{"formula": "WAg2S4", "sg": "P-42m", "xc": "r²SCAN+rVV10", "Ag 4d PDOS per atom integrated over occupied states": 9.7, "occupied Ag 4d band center relative to the valence band maximum [eV]": -4.12, "W 5d PDOS per atom integrated over occupied states": 4.7, "S 3p PDOS per atom integrated over occupied states": 4.5, "occupied S 3p band center relative to the valence band maximum [eV]": -3.23}
{"formula": "Ni6OF11", "sg": "P1", "xc": "r²SCAN+U", "magnetization M [μB per atom]": 0.00}
{"formula": "Pt2Pd3Rh2", "sg": "C2/m", "xc": "r2SCAN", "shortest Rh–Rh distance [angstrom]": 2.70, "minimum Pd–Pt interatomic distance [angstrom]": 2.74, "minimum Rh–Pt interatomic distance [angstrom]": 2.74, "shortest Pd–Pd distance [angstrom]": 2.75}
{"formula": "SmPrNa2Se4", "sg": "P2/m", "xc": "r²SCAN+rVV10", "Pr 5d PDOS per atom integrated over occupied states": 1.8, "Sm 5d PDOS per atom integrated over occupied states": 1.8, "Se 4p PDOS per atom integrated over occupied states": 4.9, "occupied Se 4p band center relative to the valence band maximum [eV]": -1.48}
{"formula": "CuBi2SbS5", "sg": "Cmc2_1", "xc": "r2SCAN", "electron density-of-states effective mass [m0]": 0.69, "effective DOS N_c (T = 300 K) [cm⁻³]": 1.4e+19, "energy difference between the first and second conduction bands [eV]": 0.25, "hole effective mass [m0]": 1.4, "effective hole mass for density of states calculations [m0]": 2.3, "effective density of states for holes at room temperature [cm⁻³]": 8.9e+19}
{"formula": "C6H4BrHgNO2", "sg": "C2/c", "xc": "r²SCAN+rVV10", "effective hole mass for density of states calculations [m0]": 6.6, "effective density of states for holes at room temperature [cm⁻³]": 4.2e+20, "E(VB) − E(VB−1) [eV]": 0.00}
{"formula": "FeZr5Sb3", "sg": "P6_3/mcm", "xc": "r2SCAN", "Fe-site V_zz [×10²¹ V/m²]": -1.84, "Fe quadrupolar asymmetry parameter η_Q": 0.06, "Sb-site V_zz [×10²¹ V/m²]": -6.33, "Sb quadrupolar asymmetry parameter η_Q": 0.69, "Sb NQCC (absolute value) [MHz]": 83.1, "highest pure quadrupole resonance frequency of antimony [MHz]": 23.1}
{"formula": "NbVMn", "sg": "Amm2", "xc": "r2SCAN", "largest spin magnetic moment in an atom-centered sphere [μ_B]": 2.49, "energy of the most stable non-altermagnetic spin configuration with respect to the most stable altermagnetic one [meV per magnetic atom]": -74}